AgCuGa2O4 (11-20) [P-6m2, #187] (7.5 Å thin film) was studied in DFT-PBEsol, where its average distance from each atom to its closest neighbor equals 1.901 angstrom, its slab thickness d between the centres of the outermost atoms equals 6.089 angstrom and its minimum interatomic distance equals 1.824 angstrom.

RuFe (110) [Pm-3m, #221] (4.2 Å thin film) was studied in DFT-PBE, where its DOS near EF (about ±0.2 eV) equals 1.465 states/eV per atom, its spin polarization around the Fermi energy equals 6.54 % and its maximum site-projected spin moment equals 2.790 μ_B.

Within DFT-PBE, neutral Sb_V in SbVC2 [R3m, #160] (supercell size: 28 atoms, reference: pure elements) is found to have a formation energy E_f of 1.92 eV.

Al5GaN4As2 [P31m] was studied in DFT-PBEsol, where its a-axis lattice constant equals 5.926 angstrom, its cell length c equals 5.525 angstrom, its crystal density equals 4.057 g/cm3, its average distance from each atom to its closest neighbor equals 1.989 angstrom and its mean separation ⟨d⟩ between arsenic and its 4 closest neighbors equals 2.350 angstrom.

Within DFT (r2SCAN), MoPtNi (100) [Imm2, #44] (4.0 Å thin film) (remark: doubtful: it includes the strain energy of another functional's geometry) is found to have a surface energy per unit area of 2.55 J m⁻².

Within DFT-PBE, neutral V_Mg in Mg3ZnO4 [Pm-3m, #221] (32 atoms per supercell) (remark: doubtful: the moment doesn't fit the electron count, so bands are partly filled on this k-mesh) is found to have a net magnetic moment of the simulation cell (spin only) of 1.027 μ_B and a maximum site-projected spin moment of 0.067 μ_B.

SnGeSi6O16 [C2] was studied in HSE06@PBE, where its theoretical E_gap equals 5.98 eV.

A sheet of WMoTe4 [C2/m, #12] (number of layers: 3) was studied in PBE+D3(BJ) (remark: doubtful), where its directional harmonic mean hole mass ⟨1/mh*⟩⁻¹ equals 1.703 m0.

Within PBE+rVV10L, neutral As_i in Ga4AlAs5 [Cm, #8] (supercell size: 30 atoms, reference: pure elements) (remark: doubtful: it includes the strain energy of another functional's geometry) is found to have a formation energy E_f of 3.73 eV.

Within PET-MAD-S 1.6 (machine-learned potential), neutral V_Sb (5-fold site) in LaPd2Sb2 [P4/nmm, #129] (supercell size: 30 atoms, reference: pure elements) is found to have a formation energy E_f of 2.51 eV.

Within PET-MAD-S 1.6 (machine-learned potential), neutral V_Si (site 1 of 2) in Pd6GeSi2 [P3, #143] (supercell size: 27 atoms, reference: pure elements) is found to have a formation energy E_f of 2.20 eV.

Within DFT-PBE, a sheet of Y2C2IBr is found to have an alloy formation energy referenced to the corresponding YCBr and YCI sheets of 0.270 meV/atom.

Within r2SCAN+D4, a sheet of vulcanite (copper monotelluride) (number of layers: 2) is found to have an electron work function of 4.54 eV.

S_Se (site 2 of 5) in Mo4Se5Te3 [P3m1, #156] (1/15 substitution) was studied in DFT-PBEsol (remark: doubtful: it includes the strain energy of another functional's geometry), where its substitutional energy equals -0.56 eV.

As measured, HfC (Fm-3m) has a Poisson's ratio of 0.18 (298 K) and a Debye temperature of 552 K (NaCl type, from elastic constants). Within DFT-PBE, rock-salt hafnium carbide [Fm-3m, #225] is found to have a polycrystalline Poisson's ratio ν (Hill average) of 0.193, a longitudinal wave velocity of the polycrystalline aggregate of 6.157 km/s, a transverse wave speed cT in a polycrystalline solid of 3.798 km/s and a ΘD (elastic) of 536.3 K.

Within optB88-vdW, hafnium titanate (001) [C2/m, #12] (13.0 Å thin film) is found to have an ionization potential (IP) of 8.38 eV.